DFT results

When MoO2F2 adsorbed on O-precovered Mo(110) with 10.7 O atoms per nm² (surface cell area 1.12 nm²) is calculated with rev-vdW-DF2 (remark: the layer rearranges into a higher form than its reference, and a lower one may exist; the layer has a lower arrangement that the search missed), the shortest bond from adsorbate Mo to surface Mo is 2.73 Å, the shortest bond from adsorbate O to surface Mo is 2.04 Å, the longest Mo-F bond length within the adsorbate is 1.86 Å and the longest Mo-O bond length within the adsorbate is 2.13 Å.